NiAs-type NiSb, Fe incorporated on the Ni sublattice, dopant: Fe, 12.5% / PBEsol / N(E) within ~0.4 eV of EF 0.584 states/eV per atom
Mg2TiGeO6 (R3), neutral Ge interstitial, 40-atom cell, from the pure elements / r2SCAN / formation energy 5.85 eV
Ga3P2Sb (P3m1, trigonal), S incorporated on the P sublattice (site 4 of 4), 1 of 12 replaced / PBE (remark: doubtful) / calculated E_LUMO − E_HOMO 0.000 eV
Li2PbGeS4 (I-42m), (100) surface, 16.2 Å film / HSE06@PBE / EA 4.05 eV
Sn3Mg2O8 (P63mc, hexagonal), neutral vacant Mg site (4-fold site), simulation box of 26 atoms / PBE+D3 / total spin magnetic moment of the cell 2 Bohr magnetons / maximum spin magnetic moment on a single atom 0.619 Bohr magnetons
VTiHf2N4 (P2/m, monoclinic), Sn incorporated on the vanadium sublattice, 1 of 4 replaced / r2SCAN / N(E) within ~0.4 eV of EF 0.312 states/eV per atom / DOS spin polarization near EF -7.71 % / total spin magnetic moment of the cell 0.873 Bohr magnetons / maximum spin magnetic moment on a single atom 1.792 Bohr magnetons
InCuAgCo (P3m1, trigonal) / PBE / calculated bandgap 0.00 eV
GeC (P63/mmc), sheet, 1 layer / LDA / calculated minimum vertical band gap 2.092 eV